Calculated properties

| Crystal | Space group | Case | Method | Result |
|---|---|---|---|---|
| MgScAu4Zn2 | R3m | R3m order with 75% unlike pairs | DFT (r2SCAN) | density 12.02 g/cm³; mean distance to the nearest neighbour 2.745 Å; lattice constant a 4.553 Å; lattice constant c 45.59 Å |
| CaSnSb2O8 | Cmmm | - | DFT (r2SCAN) | density 5.880 g/cm³; mean distance to the nearest neighbour 2.009 Å; lattice constant a 6.665 Å; lattice constant b 7.013 Å; lattice constant c 6.408 Å; mean distance from the Ca site to its 6 nearest neighbours 2.240 Å |
| Ru7Co | Fm-3m | - | DFT (r2SCAN) | density 12.08 g/cm³; mean distance to the nearest neighbour 2.651 Å; lattice constant a 7.497 Å; mean distance from the Ru site to its 12 nearest neighbours 2.651 Å |
| Cd4AsSe2I | Aem2 | - | hybrid DFT (HSE06) | density 5.359 g/cm³; mean distance to the nearest neighbour 2.648 Å; lattice constant a 8.949 Å; lattice constant b 8.953 Å; lattice constant c 12.52 Å |